Relaxed structures from a DFT study of the reaction Pb (adatom) + Si (top layer) → Pb (top layer) + Si (adatom) (incorporation of an adatom) on clean Si(001)-2×1, strained by +3.0% in its plane

They can include metastable forms and reference structures, such as a clean host or a free molecule. Learned potentials proposed many of the starting structures, and made any amorphous part.

A slab (H32PbSi112), relaxed in r2SCAN+rVV10 with the first 64 atoms held:
145
Lattice="15.836 0 0 0 15.836 0 0 0 22.5" pbc="T T F"
H 1.98 0.826 6
H 5.939 0.826 6
H 9.898 0.826 6
H 13.857 0.826 6
H 1.98 3.134 6
H 5.939 3.134 6
H 9.898 3.134 6
H 13.857 3.134 6
H 1.98 4.785 6
H 5.939 4.785 6
H 9.898 4.785 6
H 13.857 4.785 6
H 1.98 7.093 6
H 5.939 7.093 6
H 9.898 7.093 6
H 13.857 7.093 6
H 1.98 8.743 6
H 5.939 8.743 6
H 9.898 8.743 6
H 13.857 8.743 6
H 1.98 11.052 6
H 5.939 11.052 6
H 9.898 11.052 6
H 13.857 11.052 6
H 1.98 12.703 6
H 5.939 12.703 6
H 9.898 12.703 6
H 13.857 12.703 6
H 1.98 15.011 6
H 5.939 15.011 6
H 9.898 15.011 6
H 13.857 15.011 6
Si 1.98 1.98 6.943
Si 5.939 1.98 6.943
Si 9.898 1.98 6.943
Si 13.857 1.98 6.943
Si 1.98 5.939 6.943
Si 5.939 5.939 6.943
Si 9.898 5.939 6.943
Si 13.857 5.939 6.943
Si 1.98 9.898 6.943
Si 5.939 9.898 6.943
Si 9.898 9.898 6.943
Si 13.857 9.898 6.943
Si 1.98 13.857 6.943
Si 5.939 13.857 6.943
Si 9.898 13.857 6.943
Si 13.857 13.857 6.943
Si 0 1.98 8.273
Si 3.959 1.98 8.273
Si 7.918 1.98 8.273
Si 11.877 1.98 8.273
Si 0 5.939 8.273
Si 3.959 5.939 8.273
Si 7.918 5.939 8.273
Si 11.877 5.939 8.273
Si 0 9.898 8.273
Si 3.959 9.898 8.273
Si 7.918 9.898 8.273
Si 11.877 9.898 8.273
Si 0 13.857 8.273
Si 3.959 13.857 8.273
Si 7.918 13.857 8.273
Si 11.877 13.857 8.273
Si 3.965 0.004 9.593
Si 15.79 0.012 9.573
Si 4.014 3.956 9.588
Si 7.923 3.959 9.628
Si 11.918 3.961 9.621
Si 15.811 3.952 9.61
Si 3.979 7.918 9.6
Si 7.873 7.925 9.614
Si 11.895 7.922 9.609
Si 15.78 7.92 9.594
Si 0.007 11.87 9.576
Si 4.011 11.881 9.58
Si 7.903 11.868 9.608
Si 11.928 11.874 9.598
Si 7.855 15.834 9.602
Si 11.879 15.828 9.609
Si 1.943 0.008 10.814
Si 2.01 3.955 10.817
Si 1.951 7.917 10.816
Si 2.015 11.881 10.815
Si 9.939 3.956 10.912
Si 9.886 7.92 10.863
Si 9.926 11.843 10.853
Si 9.85 15.817 10.853
Si 5.892 0.017 11.017
Si 13.856 0.03 10.982
Si 5.951 3.954 11.017
Si 5.913 7.917 11.036
Si 13.837 7.92 11.031
Si 5.941 11.891 11.004
Si 13.911 11.863 10.973
Si 13.869 3.936 11.051
Si 1.972 1.98 12.108
Si 1.98 5.937 12.098
Si 1.982 9.899 12.093
Si 9.824 13.813 12.138
Si 1.966 13.863 12.094
Si 9.911 1.941 12.189
Si 9.873 5.973 12.197
Si 9.899 9.88 12.189
Si 13.941 13.865 12.267
Si 5.929 1.988 12.413
Si 5.929 5.92 12.403
Si 13.878 5.934 12.403
Si 5.907 9.928 12.381
Si 13.891 9.919 12.397
Si 5.879 13.871 12.381
Si 13.83 1.948 12.456
Si 11.859 13.888 13.37
Si 0.117 1.871 13.623
Si 8.014 1.863 13.637
Si 3.826 2.079 13.621
Si 3.829 5.835 13.612
Si 11.811 5.896 13.647
Si 0.135 6.033 13.613
Si 0.141 9.802 13.61
Si 7.973 9.929 13.611
Si 3.823 10.009 13.612
Si 3.804 13.772 13.607
Si 0.114 13.964 13.606
Si 7.92 14.076 13.637
Si 11.734 1.897 13.726
Si 7.978 6.002 13.669
Si 11.836 10.011 13.675
Si 8.754 12.022 14.216
Si 2.929 0.01 14.331
Si 1.001 3.948 14.331
Si 8.864 3.934 14.286
Si 2.957 7.92 14.316
Si 0.998 11.89 14.314
Si 11.064 7.953 14.539
Si 11.094 3.938 14.84
Si 11.07 12.069 14.757
Si 10.905 15.663 14.776
Si 3.226 3.96 14.974
Si 0.733 7.918 14.962
Si 3.221 11.891 14.967
Si 0.701 15.83 14.985
Si 8.52 0.02 15.079
Pb 8.454 7.982 15.584
Si 12.217 13.919 15.752

A slab (H32PbSi112), relaxed in r2SCAN+rVV10 with the first 64 atoms held:
145
Lattice="15.836 0 0 0 15.836 0 0 0 22.5" pbc="T T F"
H 1.98 0.826 6
H 5.939 0.826 6
H 9.898 0.826 6
H 13.857 0.826 6
H 1.98 3.134 6
H 5.939 3.134 6
H 9.898 3.134 6
H 13.857 3.134 6
H 1.98 4.785 6
H 5.939 4.785 6
H 9.898 4.785 6
H 13.857 4.785 6
H 1.98 7.093 6
H 5.939 7.093 6
H 9.898 7.093 6
H 13.857 7.093 6
H 1.98 8.743 6
H 5.939 8.743 6
H 9.898 8.743 6
H 13.857 8.743 6
H 1.98 11.052 6
H 5.939 11.052 6
H 9.898 11.052 6
H 13.857 11.052 6
H 1.98 12.703 6
H 5.939 12.703 6
H 9.898 12.703 6
H 13.857 12.703 6
H 1.98 15.011 6
H 5.939 15.011 6
H 9.898 15.011 6
H 13.857 15.011 6
Si 1.98 1.98 6.943
Si 5.939 1.98 6.943
Si 9.898 1.98 6.943
Si 13.857 1.98 6.943
Si 1.98 5.939 6.943
Si 5.939 5.939 6.943
Si 9.898 5.939 6.943
Si 13.857 5.939 6.943
Si 1.98 9.898 6.943
Si 5.939 9.898 6.943
Si 9.898 9.898 6.943
Si 13.857 9.898 6.943
Si 1.98 13.857 6.943
Si 5.939 13.857 6.943
Si 9.898 13.857 6.943
Si 13.857 13.857 6.943
Si 0 1.98 8.273
Si 3.959 1.98 8.273
Si 7.918 1.98 8.273
Si 11.877 1.98 8.273
Si 0 5.939 8.273
Si 3.959 5.939 8.273
Si 7.918 5.939 8.273
Si 11.877 5.939 8.273
Si 0 9.898 8.273
Si 3.959 9.898 8.273
Si 7.918 9.898 8.273
Si 11.877 9.898 8.273
Si 0 13.857 8.273
Si 3.959 13.857 8.273
Si 7.918 13.857 8.273
Si 11.877 13.857 8.273
Si 3.969 0.002 9.603
Si 7.857 -0.001 9.59
Si 11.895 0.001 9.604
Si 15.78 0.001 9.599
Si 4.009 3.958 9.595
Si 7.911 3.963 9.608
Si 11.924 3.96 9.596
Si 15.828 3.958 9.601
Si 3.982 7.915 9.604
Si 7.856 7.918 9.6
Si 11.887 7.919 9.606
Si 15.786 7.917 9.592
Si 4.013 11.881 9.589
Si 7.907 11.869 9.616
Si 11.928 11.872 9.604
Si 15.822 11.881 9.593
Si 1.945 0.014 10.832
Si 9.863 -0.001 10.812
Si 2.009 3.976 10.843
Si 1.955 7.913 10.82
Si 9.86 7.918 10.832
Si 2.006 11.886 10.814
Si 9.934 3.991 10.857
Si 9.934 11.842 10.861
Si 13.838 0.003 11.039
Si 5.957 3.942 11.009
Si 13.878 3.937 11.001
Si 5.917 7.909 11.044
Si 13.841 7.915 11.014
Si 5.948 11.879 11.024
Si 13.889 11.889 11.019
Si 5.914 15.832 11.024
Si 1.991 1.992 12.125
Si 9.901 1.98 12.109
Si 2.008 5.96 12.136
Si 2.006 9.898 12.079
Si 1.988 13.862 12.108
Si 9.899 13.855 12.109
Si 9.873 5.981 12.166
Si 9.874 9.853 12.172
Si 5.946 1.969 12.403
Si 13.867 1.986 12.425
Si 5.932 5.895 12.392
Si 13.844 5.911 12.355
Si 5.916 9.912 12.41
Si 13.871 9.904 12.384
Si 5.943 13.858 12.41
Si 13.862 13.859 12.42
Si 0.139 1.923 13.643
Si 8.042 1.854 13.621
Si 3.861 2.096 13.625
Si 11.759 2.079 13.623
Si 3.852 5.873 13.62
Si 11.796 5.864 13.616
Si 0.073 5.977 13.588
Si 7.982 5.955 13.646
Si 0.148 9.88 13.573
Si 3.797 9.966 13.607
Si 11.802 9.963 13.626
Si 3.843 13.774 13.617
Si 11.757 13.756 13.624
Si 0.133 13.975 13.624
Si 8.042 13.974 13.624
Si 7.978 9.868 13.657
Si 2.98 0.027 14.323
Si 10.881 0 14.343
Si 8.916 3.924 14.282
Si 1.048 11.919 14.342
Si 8.914 11.902 14.285
Si 1.066 3.985 14.382
Si 11.081 7.912 14.495
Si 0.701 7.913 14.791
Si 3.315 7.912 14.751
Si 0.752 0.024 14.962
Si 3.311 3.981 15.026
Si 11.148 3.972 14.964
Si 3.266 11.874 14.956
Si 11.147 11.861 14.963
Si 8.649 15.833 14.99
Pb 8.483 7.906 15.582
Si 2.037 6.91 16.364

A slab (H32PbSi112), relaxed in r2SCAN+rVV10 with the first 64 atoms held:
145
Lattice="15.836 0 0 0 15.836 0 0 0 22.5" pbc="T T F"
H 1.98 0.826 6
H 5.939 0.826 6
H 9.898 0.826 6
H 13.857 0.826 6
H 1.98 3.134 6
H 5.939 3.134 6
H 9.898 3.134 6
H 13.857 3.134 6
H 1.98 4.785 6
H 5.939 4.785 6
H 9.898 4.785 6
H 13.857 4.785 6
H 1.98 7.093 6
H 5.939 7.093 6
H 9.898 7.093 6
H 13.857 7.093 6
H 1.98 8.743 6
H 5.939 8.743 6
H 9.898 8.743 6
H 13.857 8.743 6
H 1.98 11.052 6
H 5.939 11.052 6
H 9.898 11.052 6
H 13.857 11.052 6
H 1.98 12.703 6
H 5.939 12.703 6
H 9.898 12.703 6
H 13.857 12.703 6
H 1.98 15.011 6
H 5.939 15.011 6
H 9.898 15.011 6
H 13.857 15.011 6
Si 1.98 1.98 6.943
Si 5.939 1.98 6.943
Si 9.898 1.98 6.943
Si 13.857 1.98 6.943
Si 1.98 5.939 6.943
Si 5.939 5.939 6.943
Si 9.898 5.939 6.943
Si 13.857 5.939 6.943
Si 1.98 9.898 6.943
Si 5.939 9.898 6.943
Si 9.898 9.898 6.943
Si 13.857 9.898 6.943
Si 1.98 13.857 6.943
Si 5.939 13.857 6.943
Si 9.898 13.857 6.943
Si 13.857 13.857 6.943
Si 0 1.98 8.273
Si 3.959 1.98 8.273
Si 7.918 1.98 8.273
Si 11.877 1.98 8.273
Si 0 5.939 8.273
Si 3.959 5.939 8.273
Si 7.918 5.939 8.273
Si 11.877 5.939 8.273
Si 0 9.898 8.273
Si 3.959 9.898 8.273
Si 7.918 9.898 8.273
Si 11.877 9.898 8.273
Si 0 13.857 8.273
Si 3.959 13.857 8.273
Si 7.918 13.857 8.273
Si 11.877 13.857 8.273
Si 4.008 0.002 9.589
Si 7.903 -0.001 9.602
Si 3.98 3.96 9.607
Si 7.876 3.967 9.616
Si 11.884 3.964 9.614
Si 15.784 3.953 9.587
Si 4.01 7.91 9.586
Si 7.905 7.915 9.606
Si 11.922 7.92 9.611
Si 15.823 7.915 9.591
Si 3.963 11.884 9.591
Si 7.875 11.873 9.606
Si 11.901 11.879 9.598
Si 15.78 11.883 9.587
Si 11.933 15.833 9.6
Si 15.81 15.831 9.609
Si 2.006 -0.001 10.819
Si 1.95 3.956 10.819
Si 2.009 7.913 10.815
Si 1.943 11.88 10.818
Si 9.891 11.858 10.838
Si 9.928 15.829 10.83
Si 9.87 4.002 10.881
Si 9.912 7.929 10.86
Si 5.952 0.013 11.015
Si 13.845 3.941 11.013
Si 5.923 3.966 11.047
Si 5.949 7.894 11.008
Si 13.893 7.906 11.016
Si 5.901 11.888 11.006
Si 13.845 11.883 11.015
Si 13.868 15.816 11.054
Si 1.98 1.977 12.105
Si 9.914 1.983 12.12
Si 1.985 5.936 12.102
Si 1.971 9.895 12.094
Si 9.932 9.9 12.147
Si 9.916 13.838 12.111
Si 1.968 13.858 12.105
Si 9.909 5.987 12.21
Si 5.864 9.886 12.334
Si 5.929 1.977 12.42
Si 13.861 1.97 12.416
Si 5.941 5.946 12.448
Si 13.886 5.91 12.381
Si 13.88 9.902 12.364
Si 5.9 13.875 12.392
Si 13.826 13.828 12.453
Si 7.944 10.053 13.461
Si 3.825 1.876 13.628
Si 11.765 1.883 13.629
Si 0.128 2.07 13.62
Si 8.037 2.06 13.619
Si 0.132 5.83 13.609
Si 3.826 6.038 13.625
Si 11.852 6.075 13.647
Si 3.812 9.793 13.606
Si 11.839 9.762 13.604
Si 0.121 9.991 13.602
Si 0.116 13.752 13.628
Si 8.012 13.915 13.569
Si 3.815 13.965 13.625
Si 8.036 5.862 13.69
Si 11.693 13.852 13.679
Si 2.949 3.957 14.332
Si 10.961 3.999 14.323
Si 0.998 7.912 14.318
Si 2.951 11.877 14.32
Si 1.005 15.829 14.336
Si 8.971 0.05 14.361
Si 8.579 11.921 14.636
Si 11.123 11.732 14.742
Si 8.723 3.95 14.849
Si 3.231 0.002 14.997
Si 0.725 3.954 14.973
Si 3.223 7.92 14.976
Pb 9.076 8.135 15.029
Si 0.73 11.865 14.964
Si 11.187 15.814 14.98
Si 11.806 7.934 15.149
Si 9.674 10.862 16.369
